| Compound | Symmetry | System | Functional | Remark | Result | expt. |
|---|---|---|---|---|---|---|
| Ru4Ge3Si3 | No. 5 | neutral vacant Si site (Va(Si)) (8-fold site), 40-atom supercell | PBEsol | doubtful | calculated electronic gap between occupied and empty levels 0.000 eV | - |
| VMgI4 | - | two-dimensional structure | r2SCAN+D3(BJ) | - | highest spin moment of any atom 2.803 μ_B | - |
| TiSiC2 (11-20) surface | No. 156 | thickness t = 8.1 Å | WC | doubtful: it includes the strain energy of another functional's geometry | surface formation energy 2.17 J/m2 | - |
| 2H-WTe2 | - | As-on-Te substitution (As(Te)), substituted fraction x = 1/16 | rev-vdW-DF2 | - | energy of substitution 0.59 eV | - |
| Zn2Co2Cr | No. 139 | Mn-on-Cr substitution (Mn(Cr)), substituted fraction x = 1/5 | PBEsol | - | electronic DOS in a window of about ±0.4 eV centered on the Fermi energy 0.743 states/eV per atom | - |
| Ti4CSb2P | P-3m1 | neutral C vacancy, 32-atom cell | LDA | - | electronic DOS in a window of about ±0.4 eV centered on the Fermi energy 0.678 states/eV per atom | - |
| Al2In2N3P | No. 6 | neutral vacant N site (Va(N)) (site 1 of 3), 32-atom supercell, referenced to the pure elements | MACE-MPA-0 (machine-learned potential) | - | energy of formation 1.23 eV | - |
| Zn2MgTe3 | No. 119 | neutral F in an interstitial position (F(i)), 30-atom supercell | r²SCAN | - | largest atomic shift in the host crystal 0.520 Å | - |
| BaPt2GeBi | No. 11 | - | r2SCAN+SOC | - | electronic DOS in a window of about ±0.2 eV centered on the Fermi energy 0.326 states/eV per atom | - |
| chalcopyrite InAgS2 | No. 122 | - | rev-vdW-DF2 | - | calculated max. energy gap near EF 0.324 eV; calculated electronic gap between occupied and empty levels 0.324 eV | band gap 1.9 eV (chalcopyrite, 298 K, low-temperature form) |
| Sb2AsS2 | No. 12 | Pd-on-S substitution (Pd(S)) (3-fold site), substituted fraction x = 1/12 | rVV10 | - | electronic DOS in a window of about ±0.4 eV centered on the Fermi energy 0.087 states/eV per atom | - |
| Heusler AlCo2Nb | No. 225 | neutral vacant Nb site (Va(Nb)), 32-atom supercell | HSE03 | - | electronic DOS in a window of about ±0.4 eV centered on the Fermi energy 0.455 states/eV per atom; net spin magnetic moment per cell 17.97 μ_B; highest spin moment of any atom 1.536 μ_B | - |
| Ti3Zn2N | P4132 | neutral H interstitial, 24-atom cell | r²SCAN | - | largest atomic shift in the host crystal 0.142 Å | - |
| Zn2Cd2STe3 | Cmm2 | - | PBE0 | doubtful: it includes the strain energy of another functional's geometry | mixing energy relative to Cd4STe3 and Zn4STe3 in the P-43m structure 11.12 meV/atom | - |
| zinc blende ZnPo (110) surface | - | thickness t = 6.7 Å | optB86b-vdW | - | ionization potential (IP) 4.93 eV | - |
| Al4GaP2Sb3 | No. 8 | - | OFR2 | - | calculated band gap Eg 0.95 eV | - |